Calculated properties

We ran LAK on r2SCAN geometries on an O atom (bonded to 1 In and 2 Ga; 3.61 Å from the defect) at an O vacancy holding one H (charge -1; as H on metal; the missing O was bonded to 3 Ga; nearest metals Ga at 1.9 Å, Ga at 2.4 Å, Ga at 2.5 Å, Ga at 2.7 Å and Zn at 3.4 Å) in non-crystalline InGaZnO4 formed by cooling at 3 kelvin per picosecond (remark: such values missed their lab check; a learned potential made the glass; it may ionize in a larger cell; metals trap two of the electrons, and in HSE06 such forms are almost never as stable as charge +1) and found that its NQCC C_Q for ¹⁷O is 5.75 MHz.
When SiH2(NEt2)2 adsorbed on bare α-quartz SiO2(0001), closed by siloxane bridges (undissociated, 0.70 molecules/nm²) is calculated with RPBE-D3//r2SCAN+rVV10 (remark: not checked against measurements), the electronic adsorption energy ΔE_ads, exothermic negative is -0.61 eV.
We ran RPBE on a single Cu adatom on the Ru(0001) surface alloy with 25 at.% Ge in the outermost layer (remark: the same calculation in r2SCAN+rVV10 missed its lab check on metal adatoms; the added element's arrangement is assumed) and found that its adsorption energy relative to the free atom (negative = bound) is -2.529 eV.
We ran r2SCAN+rVV10 on HfCp(NMe2)3 adsorbed on fluorinated monoclinic HfO2(-111), with 18.3 F per nm² (undissociated, 0.76 molecules/nm²) (remark: the surface is metastable, as it has a lower form; a bond of the surface opens) and found that its net atoms-in-molecules (Bader) charge on the adsorbate is 0.32 e and its E_vac(after adsorption) − E_vac(before adsorption) is -2.06 eV.
When a substitutional Ag impurity in Si-I (M_tot = 1 μ_B at q = 0, M_tot = 2 μ_B at q = -1) is calculated with hybrid DFT (HSE06) (remark: the spin is unsure; such values missed their lab check), the 0 K emission peak width (FWHM) for capture of a CBM electron by the 0 charge state is 0.06 eV and the PL FWHM (0 K, hole capture, initial charge -1) is 0.06 eV.